{"compound": "Sn2AuPd", "space_group": "P-3m1", "method": "DFT-r2SCAN", "Pd 4d electron count per atom (filled states)": 9.3, "Pd 4d-band center vs. EF (occupied states) [eV]": -3.51, "Au 5d electron count per atom (filled states)": 9.6, "Au 5d-band center vs. EF (occupied states) [eV]": -5.21, "Sn 5s electron count per atom (filled states)": 1.6, "Sn 5s-band center vs. EF (occupied states) [eV]": -7.34}
{"compound": "Sn5Zn6Ca3", "space_group": "Pmmn", "method": "DFT-r2SCAN", "Zn 3d electron count per atom (filled states)": 10, "Zn 3d-band center vs. EF (occupied states) [eV]": -7.77, "Sn 5s electron count per atom (filled states)": 1.7, "Sn 5s-band center vs. EF (occupied states) [eV]": -7.53, "Sn 5p electron count per atom (filled states)": 3.8, "Sn 5p-band center vs. EF (occupied states) [eV]": -2.69}
{"compound": "RhPt3Ga2", "space_group": "Pmc21", "method": "DFT-r2SCAN", "Ga 4p electron count per atom (filled states)": 2.2, "Ga 4p-band center vs. EF (occupied states) [eV]": -4.57}
{"compound": "Ta6RuRh", "space_group": "I4/mmm", "method": "DFT-r2SCAN", "Ta 5d electron count per atom (filled states)": 3.9, "Ta 5d-band center vs. EF (occupied states) [eV]": -2.53, "Ru 4d electron count per atom (filled states)": 7.3, "Ru 4d-band center vs. EF (occupied states) [eV]": -3.20, "Rh 4d electron count per atom (filled states)": 8.2, "Rh 4d-band center vs. EF (occupied states) [eV]": -3.66}
{"compound": "Ga2ZnY6", "space_group": "Immm", "method": "DFT-r2SCAN", "Y 4d electron count per atom (filled states)": 2.0, "Y 4d-band center vs. EF (occupied states) [eV]": -1.14, "Zn 3d electron count per atom (filled states)": 9.9, "Zn 3d-band center vs. EF (occupied states) [eV]": -6.77, "Ga 4s electron count per atom (filled states)": 1.1, "Ga 4s-band center vs. EF (occupied states) [eV]": -6.19}
{"compound": "Tl27Rb14Cs", "space_group": "P-62m", "method": "DFT-r2SCAN", "Cs 5p electron count per atom (filled states)": 5.9, "Cs 5p-band center vs. EF (occupied states) [eV]": -10.56, "Rb 4p electron count per atom (filled states)": 6.0, "Rb 4p-band center vs. EF (occupied states) [eV]": -13.23, "Tl 6s electron count per atom (filled states)": 1.5, "Tl 6s-band center vs. EF (occupied states) [eV]": -6.04}
{"compound": "Li3AlF6", "space_group": "C2/c", "method": "DFT-r2SCAN", "Al 3p electron count per atom (filled states)": 0.5, "band center ε_3p − E_VBM of occupied Al states [eV]": -2.98, "F 2p electron count per atom (filled states)": 5.8, "band center ε_2p − E_VBM of occupied F states [eV]": -1.62}
{"compound": "BiSc2S", "space_group": "R-3m", "method": "DFT-r2SCAN", "S 3p electron count per atom (filled states)": 4.8, "S 3p-band center vs. EF (occupied states) [eV]": -5.47}
{"compound": "PaPdTlSe3", "space_group": "Cmcm", "method": "r2SCAN+rVV10", "Pa 5f electron count per atom (filled states)": 1.7, "band center ε_5f − E_VBM of occupied Pa states [eV]": -1.55, "Se 4p electron count per atom (filled states)": 4.3, "band center ε_4p − E_VBM of occupied Se states [eV]": -3.17}
{"compound": "Y2NiPt", "space_group": "Pmn21", "method": "DFT-r2SCAN", "Y 4d electron count per atom (filled states)": 2.0, "Y 4d-band center vs. EF (occupied states) [eV]": -2.34, "Ni 3d electron count per atom (filled states)": 8.9, "Ni 3d-band center vs. EF (occupied states) [eV]": -1.53, "Pt 5d electron count per atom (filled states)": 9.0, "Pt 5d-band center vs. EF (occupied states) [eV]": -3.77}
{"compound": "Ag3P2O8", "space_group": "P-1", "method": "DFT-r2SCAN", "Ag 4d electron count per atom (filled states)": 9.4, "Ag 4d-band center vs. EF (occupied states) [eV]": -3.08, "P 3p electron count per atom (filled states)": 1.0, "P 3p-band center vs. EF (occupied states) [eV]": -5.94, "O 2p electron count per atom (filled states)": 5.0, "O 2p-band center vs. EF (occupied states) [eV]": -3.96}
{"compound": "Rh2MgLa2", "space_group": "Immm", "method": "DFT-r2SCAN", "La 5d electron count per atom (filled states)": 2.2, "La 5d-band center vs. EF (occupied states) [eV]": -2.18, "La 4f electron count per atom (filled states)": 0.2, "La 4f-band center vs. EF (occupied states) [eV]": -1.85, "Rh 4d electron count per atom (filled states)": 8.5, "Rh 4d-band center vs. EF (occupied states) [eV]": -2.27}
{"compound": "CrGaNa2O4", "space_group": "P2/m", "method": "r2SCAN+U", "Ga 4s electron count per atom (filled states)": 0.5, "band center ε_4s − E_VBM of occupied Ga states [eV]": -5.95, "Ga 4p electron count per atom (filled states)": 0.7, "band center ε_4p − E_VBM of occupied Ga states [eV]": -4.17, "Cr 3d electron count per atom (filled states)": 4.1, "band center ε_3d − E_VBM of occupied Cr states [eV]": -1.83}
{"compound": "In5Cr2Hf4", "space_group": "P2/m", "method": "DFT-r2SCAN", "In 5p electron count per atom (filled states)": 2.2, "In 5p-band center vs. EF (occupied states) [eV]": -3.00}
{"compound": "OsY2NaO6", "space_group": "P2_1/c", "method": "DFT-r2SCAN", "Y 4d electron count per atom (filled states)": 1.2, "band center ε_4d − E_VBM of occupied Y states [eV]": -3.97, "Os 5d electron count per atom (filled states)": 5.2, "band center ε_5d − E_VBM of occupied Os states [eV]": -4.38, "O 2p electron count per atom (filled states)": 5.0, "band center ε_2p − E_VBM of occupied O states [eV]": -3.46}
{"compound": "Pd2Ni2TiZrHfAs4", "space_group": "Pm", "method": "DFT-r2SCAN", "Hf 5d electron count per atom (filled states)": 3.1, "Hf 5d-band center vs. EF (occupied states) [eV]": -3.29, "Zr 4d electron count per atom (filled states)": 3.1, "Zr 4d-band center vs. EF (occupied states) [eV]": -3.17, "Ti 3d electron count per atom (filled states)": 2.9, "Ti 3d-band center vs. EF (occupied states) [eV]": -2.32}